First-principles data

Q: What does r2SCAN+D3(BJ) give for a neutral nitrogen antisite on the arsenic site (N$_{As}$) (site 1 of 3) in B$_2$NAs in Pm, #6 (24-atom supercell, referenced to the pure elements) (remark: doubtful: it includes the strain energy of another functional's geometry)?
A: The defect formation energy is -2.4 eV.

Task: estimate the PBEsol+D3 result for a neutral Sb-on-Ga antisite (site 3 of 4) in Ga4AlSb5 in Cm (30-atom cell, from the pure elements) (remark: doubtful: it includes the strain energy of another functional's geometry).
Answer: defect formation energy 1.5 eV